Computed values

According to r2SCAN, La5Pd2Bi (space group I4/mcm) has an average volume per atom of 30 A^3/atom.

According to r2SCAN, the 193Ir Mössbauer spectrum of LaTiTaIr2 (space group I-4m2) has an Ir IS vs. Ir metal of 2.74 mm/s.

At the r2SCAN level, SnAuLa (space group F4̄3m) shows an average volume per atom of 28 A^3/atom.

According to r2SCAN, Al₅PdRhCa (space group Imm2) has a color coordinate L* of 80, an a* (CIELAB colour) of 2, a b* value of 4 and a CIE 1976 a,b chroma of 5.

At the r2SCAN level, AgSbS₂O₈ (space group R3̄) shows a B_0 of 45 GPa.

According to r2SCAN, GaZn₂Mg₃Y₃ (space group P6̄2m) has a product of resistivity and electron mean free path along the least favourable axis of 29.3 ×10⁻¹⁶ Ω m².

At the r²SCAN+U+rVV10 level, Fe₂HgRbBr₈ (space group P1̄) shows an average Bader charge of Rb of 0.87 e, an average Bader charge of Hg of 0.76 e, an average Bader charge of Fe of 1.31 e and an average Bader charge of Br of -0.53 e.

At the r2SCAN level, ReGdH₉ (space group P6₃/mmc) shows an electron effective mass in the ab plane of 2.8 m_0 and an electron effective mass along c of 2.2 m_0.